Simulation summary

compound; space group; system; theory; remark; energy of the lowest-lying plasmon mode for the most conducting or the mean polarization [eV]
Na7Ca2Pd; P4/nmm; -; r2SCAN, for the best-conducting or the mean polarisation; -; 4.81
Ca2Th4P5; P-3m1; wavelength: 555, thickness: 200; PBEsol, for the best-conducting or the mean polarisation; -; 1.48
Y15Bi4Mg5AsSe15; R-3m; -; r2SCAN+rVV10, for the best-conducting or the mean polarisation; above a zero of ε1 at 1.80 eV that is too damped to count; 15.86
L12 LiAl3; -; -; r2SCAN, for the best-conducting or the mean polarisation; -; 14.81